DFT results

| Compound | Symmetry | Case | Theory | Remark | Result |
|---|---|---|---|---|---|
| TiCu$_2$Zn | Fm$\bar{3}$m, #225 | - | rSCAN | - | electronic density of states near the Fermi level (within about 0.2 eV) 0.389 states/eV per atom; mean magnitude of the group velocity on the Fermi surface 4.716 10⁵ m/s |
| TaTiW$_6$ | P4/mmm, #123 | - | WC | doubtful | electronic density of states near the Fermi level (within about 0.2 eV) 0.562 states/eV per atom |
| Ta$_3$Mg | P4/mmm, #123 | on the lattice of Ta3In | GGA-PBEsol | - | electronic density of states near the Fermi level (within about 0.2 eV) 0.800 states/eV per atom; mean magnitude of the group velocity on the Fermi surface 3.867 10⁵ m/s |
| Mg$_3$AgZn$_2$ | P4/mmm, #123 | - | HSE06 | doubtful: the k-mesh, or the interpolation on it, may be too coarse | electronic density of states near the Fermi level (within about 0.2 eV) 0.214 states/eV per atom |
| Ba$_2$Al$_4$Si$_3$Sn | P$\bar{4}$m2, #115 | - | r²SCAN | - | electronic density of states near the Fermi level (within about 0.2 eV) 0.344 states/eV per atom |
| Mo$_4$ZrN$_4$ | I4/m, #87 | - | HSE06 | - | electronic density of states near the Fermi level (within about 0.2 eV) 0.339 states/eV per atom |
| VPbO2 | R-3m | +1% uniaxial strain along [11-20] | HSE06 | doubtful: the cells may be in different spin or electronic states, so their differences needn't come from the stated change | electronic density of states near the Fermi level (within about 0.2 eV) 0.100 states/eV per atom; spin polarisation near the Fermi level 24.72 %; energy relative to the unstrained structure -5.918 meV/atom; stress along the uniaxial loading direction (positive for tension) -1.216 GPa |
| CuZn$_3$Te$_4$ | P$\bar{4}$3m, #215 | - | LDA | - | electronic density of states near the Fermi level (within about 0.2 eV) 0.462 states/eV per atom |
| BiSbAs2 | R3m | -0.5% uniaxial strain along [1-100] | HSE06+D3(BJ) | - | electronic density of states near the Fermi level (within about 0.2 eV) 0.143 states/eV per atom; energy relative to the unstrained structure 0.183 meV/atom; stress along the uniaxial loading direction (positive for tension) -0.428 GPa |
| Zr$_2$NbTiSi$_4$ | Pm, #6 | - | HISS+SOC | - | electronic density of states near the Fermi level (within about 0.2 eV) 0.351 states/eV per atom |
| V$_2$Re | P$\bar{3}$m1, #164 | - | r²SCAN | - | electronic density of states near the Fermi level (within about 0.2 eV) 0.600 states/eV per atom; mean magnitude of the group velocity on the Fermi surface 4.960 10⁵ m/s; free-carrier plasma energy averaged over all directions 6.130 eV; ab-plane unscreened plasma frequency 5.916 eV; intraband plasma frequency ω$_p$ (E ∥ c) 6.539 eV; direction-averaged ρλ 8.668 10⁻¹⁶ Ω m² |
| YAg$_2$Al$_3$ | P6/mmm, #191 | - | LDA (VWN) | - | electronic density of states near the Fermi level (within about 0.2 eV) 0.269 states/eV per atom |
| Nb5Cr | Cmmm | at 10 GPa | r²SCAN | - | electronic density of states near the Fermi level (within about 0.2 eV) 1.151 states/eV per atom |
| SnSi$_2$ | Imma, #74 | - | LDA | - | electronic density of states near the Fermi level (within about 0.2 eV) 0.120 states/eV per atom |
| Rh2Cu3 | I4/mmm | at 8 GPa | optB88-vdW | - | electronic density of states near the Fermi level (within about 0.2 eV) 1.312 states/eV per atom; spin polarisation near the Fermi level -8.66 %; highest spin moment of any atom 0.213 μB |
| TiTaIn2 | P4/mmm | - | r²SCAN | - | electronic density of states near the Fermi level (within about 0.2 eV) 0.560 states/eV per atom |
| Cs$_2$MoBr$_6$ | Fm$\bar{3}$m, #225 | - | r²SCAN | - | electronic density of states near the Fermi level (within about 0.2 eV) 0.712 states/eV per atom; spin polarisation near the Fermi level 100 %; highest spin moment of any atom 1.809 μB |
| Sc2Au3In2 | R-3m | - | HSE12s | - | electronic density of states near the Fermi level (within about 0.2 eV) 0.457 states/eV per atom |
| HfSi2 | P6222 | - | HISS | - | electronic density of states near the Fermi level (within about 0.2 eV) 0.270 states/eV per atom |
| Ta$_3$Ni | Pm$\bar{3}$n, #223 | - | HSE06 | - | electronic density of states near the Fermi level (within about 0.2 eV) 0.676 states/eV per atom |
| ReFeCo | P3m1, #156 | - | r²SCAN | - | electronic density of states near the Fermi level (within about 0.2 eV) 0.929 states/eV per atom; mean magnitude of the group velocity on the Fermi surface 3.529 10⁵ m/s; spin polarisation near the Fermi level -34.06 %; highest spin moment of any atom 2.952 μB |
| HfTiCu | P4/nmm, #129 | - | optB88-vdW | - | electronic density of states near the Fermi level (within about 0.2 eV) 0.642 states/eV per atom |
| Ba$_2$NbO$_4$ | I4/mmm, #139 | - | SCAN+rVV10 | - | electronic density of states near the Fermi level (within about 0.2 eV) 0.403 states/eV per atom |
| ZnAgIn | P4/nmm, #129 | - | GGA-PBEsol | - | electronic density of states near the Fermi level (within about 0.2 eV) 0.248 states/eV per atom; free-carrier plasma energy averaged over all directions 7.288 eV; ab-plane unscreened plasma frequency 7.726 eV; intraband plasma frequency ω$_p$ (E ∥ c) 6.320 eV; direction-averaged ρλ 11.29 10⁻¹⁶ Ω m²; ρλ perpendicular to the c-axis 10.06 10⁻¹⁶ Ω m² |